DFT results

PBEsol on r2SCAN geometries predicts that Si_W in a-W39Si23N38 (mean over sites) (remark: not checked against measurements; a learned potential made the glass; sites were chosen for an easy hop of the host's atom) has a vacancy-mediated migration barrier into an adjacent W vacancy of 0.64 eV.